DFT results

Task: estimate the HSE result for an iron-on-indium substitution (site 3 of 3) in In$_6$NPAs$_4$ (space group C2, no. 5) (on 1 of 24 sublattice sites).
Answer: calculated gap between the highest occupied and lowest unoccupied levels 0.186 eV, net magnetic moment of the simulation cell (spin only) 5 Bohr magnetons and largest local magnetic moment (spin contribution) 3.673 Bohr magnetons

Q: What does vdW-DF3-opt2 give for a copper-on-cadmium substitution in Ag$_2$CdSnSTe$_3$ (space group Cm, no. 8) (on 1 of 4 sublattice sites)?
A: The calculated gap between the highest occupied and lowest unoccupied levels is 0.000 eV.

Task: estimate the HSE result for K$_2$NiBr$_5$ (space group I4mm, no. 107).
Answer: calculated gap between the highest occupied and lowest unoccupied levels 0.857 eV and largest local magnetic moment (spin contribution) 1.163 Bohr magnetons

Q: What does r²SCAN+SOC give for a rhodium-on-zinc substitution in Cu$_2$ZnGeTe$_4$ (space group I$\bar{4}$2m, no. 121) (on 1 of 5 sublattice sites)?
A: The calculated gap between the highest occupied and lowest unoccupied levels is 0.000 eV.